Within r2SCAN, an H atom in an interstitial position near the boundary between nitrided SiO<sub>2</sub> and 4H-SiC polar faces (nitrided SiO<sub>2</sub>/4H-SiC(0001) interface 1 (Si face), 3.5 Å into the a-SiO<sub>2</sub>, bound to 1 O in the +1 charge state and 1 Si in the -1 state) (remark: one site in one model; shallow levels aren't counted; its depth differs with its charge) is found to have a favoured charge state with the Fermi energy at the 4H-SiC VBM of 1 e and a q at E<sub>F</sub> = E<sub>CBM</sub> (4H-SiC) of -1 e.